Calculated properties

isolated Ti adatom on Re(0001) | PBEsol (remark: the same calculation in r2SCAN+rVV10 missed its lab check on barriers) | lowest-barrier direction's hop activation energy 0.203 eV
(101)-oriented alpha-cristobalite SiO2 with 4.9 Q3 Si-OH surface sites per nm², loss peak (mostly the O-H stretch of weakly hydrogen-bonded OH bonded to Si; the higher in wavenumber of 2 such) in the infrared difference spectrum (after less before, reacting groups only, field normal to the surface, 20 cm-1 line width) of the step O-H* + SiPh(OMe)3 → O-SiPh(OMe)2* + MeOH, 1.6 nm² cell | r²SCAN+rVV10 (remark: not checked against measurements; the product may have lower forms) | IR intensity loss per cell (equivalent single line of the same peak height) 12 km/mol
θ-alumina, nitrogen-magnesium pair (N_O–Mg_Al), charge +1, spin 1/2, on the O site with 3 Al at a mean 1.83 Å and the Al site with 6 O at a mean 1.93 Å, about C1 symmetry, nucleus: N with 1 O at 1.38 Å and 2 Al at 1.91 to 2.10 Å, part of the defect and with the most spin | PBEsol on HSE06 geometries | ¹⁴N isotropic hyperfine coupling constant 18.9 MHz | axial part b of the ¹⁴N hyperfine interaction (A∥ = a_iso + 2b) 33.6 MHz | quadrupolar coupling constant CQ for nitrogen-14 -6.39 MHz | Voronoi spin population of the atom 0.647 electrons
structurally distorted (100)-oriented cubic TaN with a bare surface, C atom (bonded to 3 H and C; one of 8 alike) of intact adsorbed Ti(OiPr)4, coverage 0.65 per nm² | r²SCAN on r²SCAN+rVV10 geometries (remark: the thin slab distorts; the surface is metastable, as it has a lower form; the hole is probably overscreened in this small cell) | C Bader charge (core-hole state, incl. hole charge) -1.10 e | number of electrons gained by the adsorbate on core-hole formation from Bader analysis, which overestimates the charge transfer 0.53
amorphous phase of In-Ga-Zn-O with 3:2:1 cation stoichiometry, O atom (neighbours Ga at 1.83 Å (which has 4 O), In at 2.10 Å (6 O), In at 2.13 Å (6 O); 2.52 Å from the defect) at interstitial H (charge -1; as H on metal; nearest metals Ga at 1.7 Å, Zn at 1.7 Å, Ga at 2.4 Å, In at 2.9 Å and In at 2.9 Å) | LAK ΔSCF on r²SCAN geometries (remark: not checked against measurements; a learned potential made the glass; usually not the lowest form at this charge; without the cell's charged background, about 0.2 eV higher per unit of positive charge) | XPS chemical shift ΔEb of the O 1s level relative to its mean in the defect-free film -0.15 eV
amorphous phase of In-Ga-Zn-O with 2:1:3 cation stoichiometry, In atom (neighbours O at 2.07, 2.14, 2.19 and 2.24 Å; H at 1.89 Å; nearest metal Zn at 2.99 Å; 1.89 Å from the defect) at an O vacancy holding two H (charge +2; as one H on metal and a hydroxyl; the missing O was bonded to 4 In; nearest metals In at 2.2 Å, In at 2.2 Å, In at 2.5 Å, Zn at 3.0 Å and In at 3.1 Å) | HSE06 ΔSCF on r²SCAN geometries (remark: not checked against measurements; a learned potential made the glass; includes a lasting rearrangement of the glass; without the cell's charged background, about 0.2 eV higher per unit of positive charge) | XPS chemical shift ΔEb of the In 3d level relative to its mean in the defect-free film 0.14 eV
aluminum antimonide (F-43m, No. 216), Sb primary knock-on atom (PKA), bonded to 4 Al, 144-atom cell at 0 K, kicked about 3° off [-1-1-1], 3° from pointing at a bonded neighbour, on a line that passes 0.1 Å from the Al atom 2.7 Å ahead | r²SCAN molecular dynamics (remark: not checked against measurements) | total formation energy of the relaxed defects left by a recoil of 10.9 eV 4.63 eV | total formation energy of the relaxed defects left by a recoil of 22.6 eV 4.64 eV
amorphous HfO2 on amorphous InGa3Zn2O8, O vacancy with added 2 H (charge +4; 6.2 Å into the amorphous InGa3Zn2O8 from the interface; nearest its centre are O at 1.4 Å, H at 1.6 Å and H at 2.2 Å) in a stack | PBEsol on HSE06 geometries (remark: atoms' shifts narrowly missed their lab check; one small model of the interface; includes a wider rearrangement of the stack; atoms move off their sites; the passivant doesn't stay bonded at the defect) | initial-state contribution to the defect-induced O 1s binding-energy shift of an atom 4.8 Å from the defect's center 0.52 eV
SiFI2 adsorbed on Co/Si-terminated CoSi2(110) | RPBE//rev-vdW-DF2 (remark: the same calculation in rev-vdW-DF2 missed its lab check) | ΔE_form (ref. HF(g), SiH4(g), HI(g), H2(g)) -2.89 eV
tetragonal Hf0.5Zr0.5O2:Ti (P42/nmc, Ti at 12.5% of cations), clamped to the polar phase's (001) plane at +2% biaxial strain, in its own lowest orientation, one quasi-random Hf14Zr14Ti4O64 cell | r²SCAN+rVV10 (remark: this method missed its lab check; the tetragonal cell is distorted, and is tetragonal only on average) | relative energy (polar Pca2_1 film = 0) 2.6 meV per formula unit
chd adsorbed on Mo/Si-terminated tetragonal MoSi2(110), chd: 1,3-cyclohexadiene | RPBE//rev-vdW-DF2 (remark: the same calculation in rev-vdW-DF2 missed its lab check) | adsorbate binding energy (negative = attractive) -0.37 eV | formation energy (reference species: CH4(g), H2(g)) 6.89 eV
reactant complex of the gas-phase oxidative addition Rh(EtCp)(CO) + HBr → RhH(EtCp)Br(CO), singlet | r²SCAN-D4//ωB97X-D3(BJ) (remark: not checked against measurements) | relative enthalpy at 298 K (vs. separated reactants) -79.5 kJ mol⁻¹
BPSG dielectric containing three boron and two phosphorus atoms per 14 silicon atoms (represented by Si28B6P4O75), reaction P-O + HCl → P-Cl + H-O of one molecule with one P-O bond, lowest found in a search over such bonds | PBE0-D3(BJ) on r²SCAN+rVV10 geometries (remark: the same calculation in r2SCAN+rVV10 missed its lab check on reaction energies; the glass is a bond-switching model) | net reaction energy E_rxn (reference: molecule in vacuum and empty glass matrix, negative values favorable) -0.11 eV
reactant complex of the gas-phase ligand exchange Ir(Me-amd)(CO)2 + AlH3 → IrH(CO)2 + AlH2(Me-amd), singlet; Me-amd: N,N'-dimethylacetamidinate | r²SCAN-D4//ωB97X-D3(BJ) (remark: not checked against measurements) | relative enthalpy at 298 K (vs. separated reactants) -104.9 kJ mol⁻¹
AlAs8Ga7 (F-43m, No. 216), titanium incorporated on the gallium sublattice (Ti_Ga), an ordered alloy, on the 24g site with 4 As neighbours at a mean 2.46 Å | r2SCAN | Bader charge of the Ti atom in charge state +1 1.55 e | Bader charge of the Ti atom in charge state 0 1.46 e | Bader charge of the Ti atom in charge state -1 1.29 e
aqueous Si(OH)2F-OSi(OH)3 + HF reaction (Si–O cleavage, SiO2 cluster model), 1 further explicit water, etchant at 1 mol/L, an alternative to the lowest path found, associative path | ωB97M-V/SMD//B3LYP-D4 (remark: this method missed its lab check) | overall free-energy barrier ΔG‡ (25 °C, largest climb from the reactants or any earlier minimum) 57.5 kJ mol⁻¹